## Mg5Ta4 (space group I4/mmm)
HSEsol results
volume: 19.4 Å3/atom

## Sr2Pd2Ag (space group P4/mbm), Pt_Pd defect, 1 of 12 replaced
HSEsol results
D(E) averaged from about 0.4 eV below to about 0.4 eV above EF: 0.379 states/eV per atom

## NaAlSi (space group P4/nmm), (100) slab, 10.3 Å thick
PBEsol results
D(E) averaged from about 0.2 eV below to about 0.2 eV above EF: 0.184 states/eV per atom

## Hf3Rh2CuGaAl2 (space group Amm2), (010) surface, 18.5 Å film
LDA results
work function φ: 4.03 eV

## Na2CdSiSe4 (space group I-42m)
HSE06 results
calculated width of the largest electronic gap close to EF: 2.752 eV
calculated occupied-unoccupied gap: 2.752 eV

## ScAu5, (010)-oriented film, around 8 angstroms thick, outermost gold swapped out for platinum
HSE06 results
D(E) averaged from about 0.2 eV below to about 0.2 eV above EF: 0.249 states/eV per atom

## MoRu4Al3 (space group P4/mmm), neutral V_Al defect (site 2 of 3), relative to the pure elements, supercell of 32 atoms
r2SCAN+D3(BJ) results
energy of formation: 4.80 eV

## KYIn2Br6 (space group R3), neutral Y_In defect (site 1 of 2), calculated in a cell of 30 atoms
PBEsol results
remark: doubtful: the run may have ended in a false, metastable or unconverged electronic or spin state
net spin magnetisation per cell: 0.000 μ_B
maximum local spin moment: 0.168 μ_B

## Au6Sn2BiSb3 (space group Amm2)
r2SCAN results
average distance from Bi to its 6 nearest neighbors: 2.909 Å

## CaTaN2 (space group R-3m), (11-20) slab, 9.4 Å thick
rev-vdW-DF2 results
work function φ: 2.75 eV

## MgZn2Se3 (space group I-4m2), (100) surface, 6.1 Å film
HSE03 results
calculated minimum vertical band gap: 2.847 eV

## SnGe4Si (space group Cm), (010) slab, slab thickness 8.2 Å, H-passivated
r2SCAN results
CBM depth below vacuum: 3.28 eV

## SrLaTi2O6 (space group I-42m), neutral La_Ti defect, relative to the pure elements, supercell of 40 atoms
MACE-MPA-0 (machine-learned potential) results
remark: doubtful: the cell, or its vacuum, may be too small for this result
energy of formation: 1.75 eV

## Ti2Co2Pd (space group P4/mbm), (100) slab, 10.1 Å thick
HSE06 results
calculated band gap: 0.00 eV

## C11b MoGe2, Nb_Mo defect, 1 of 9 replaced
r2SCAN results
D(E) averaged from about 0.4 eV below to about 0.4 eV above EF: 0.252 states/eV per atom

## UCu2P2 (space group P-3m1), (11-20) surface, 3.8 Å film
r2SCAN results
magnetization M: 0.44 μ_B/atom

## In2GaAl3N6 (space group Pm), neutral V_N defect (site 2 of 6), calculated in a cell of 24 atoms
r2SCAN results
average outward breathing displacement of the defect's nearest neighbours: -0.010 Å
greatest distance moved by any host atom: 0.187 Å

## CsICl6 (space group R-3m), (11-20) slab, 5.0 Å thick
LDA results
E_vac − E_VBM: 7.44 eV

## WSi5C6 (space group P2), P_C defect (next to 3 Si and 1 W), 1 of 12 replaced
GFN1-xTB (tight binding) results
D(E) averaged from about 0.4 eV below to about 0.4 eV above EF: 0.397 states/eV per atom

## Ag2Sn, (100)-oriented film, around 7 angstroms thick, outermost tin swapped out for bismuth
LDA results
remark: doubtful
D(E) averaged from about 0.2 eV below to about 0.2 eV above EF: 0.290 states/eV per atom

## CoAlSi (space group F-43m), neutral Al_Si defect, relative to the pure elements, supercell of 24 atoms
SevenNet-l3i5 (machine-learned potential) results
energy of formation: 0.22 eV

## Hf2Zr4Nb2CN7 (space group Cm), far pair
SevenNet-0 (machine-learned potential) results
E(pair) − E(isolated defects): -0.006 eV

## Ti2NiAs (space group P21/m)
PBEsol+DMFT results
largest screened d-shell local moment in the paramagnetic phase: 0.194 μ_B
largest unscreened (instantaneous) d-shell local moment: 1.651 μ_B
quasi-particle mass in units of the bare band mass: 1.239

## Ba2V3O9 (space group P21)
SCAN+rVV10 results
remark: doubtful: it includes the strain energy of another functional's geometry
E_f: -3.05 eV per atom

## BaAg5Ga2 (space group Immm), (010) surface, 11.3 Å film
r2SCAN+D4 results
calculated band gap: 0.00 eV

## NbW3S3Se5 (space group P3m1), P_S defect (site 1 of 3), 1 of 9 replaced
r2SCAN+D3(BJ) results
substitutional energy: 1.82 eV

## TaMo2N3 (space group P-31m), neutral V_Mo defect (site 1 of 3), relative to the pure elements, supercell of 36 atoms
r2SCAN results
energy of formation: 0.50 eV

## Pd5ZnP (space group P4/mmm), neutral Pd_i defect, relative to the pure elements, supercell of 28 atoms
r2SCAN+rVV10 results
energy of formation: 2.14 eV

## Pt (space group I4/mmm)
r2SCAN+SOC results
D(E) averaged from about 0.2 eV below to about 0.2 eV above EF: 1.071 states/eV per atom
average Fermi velocity: 6.284 10⁵ m/s

## Sr3Au4Al2 (space group C2/m), (010) slab, 4.6 Å thick
HISS results
calculated band gap: 0.00 eV

## Ga4AlP4As (space group I-4m2), neutral Al_As defect, relative to the pure elements, supercell of 50 atoms
HSE06 results
remark: doubtful: it includes the strain energy of another functional's geometry
energy of formation: 3.31 eV

## In4Ga4As3Sb5 (space group Pmm2), S_Sb defect (site 2 of 5), 1 of 10 replaced
HSE06 results
calculated occupied-unoccupied gap: 0.000 eV